Calculated properties

compound  symmetry  functional  remark  result
MgSrBaSbAs  Cmc21  r²SCAN+rVV10 and r²SCAN  signs depend on the cell's orientation  piezoelectric stress coefficient (e15) 0.04 C/m²; piezoelectric stress coefficient (e24) -0.43 C/m²; piezoelectric stress coefficient (e31) 0.19 C/m²; piezoelectric stress coefficient (e32) -0.22 C/m²; piezoelectric stress coefficient (e33) 0.10 C/m²
MgInAlO4  P4122  r²SCAN  signs depend on the cell's orientation  piezoelectric stress coefficient (e14) -0.01 C/m²
AlInMgTe4  I-4  r²SCAN+rVV10 and r²SCAN  signs depend on the cell's orientation  piezoelectric stress coefficient (e14) 0.11 C/m²; piezoelectric stress coefficient (e15) 0.02 C/m²; piezoelectric stress coefficient (e31) -0.01 C/m²; piezoelectric stress coefficient (e36) 0.15 C/m²
TeSe2  P21  r²SCAN+rVV10 and r²SCAN  signs depend on the cell's orientation  piezoelectric stress coefficient (e34) -0.12 C/m²; piezoelectric stress coefficient (e36) 0.17 C/m²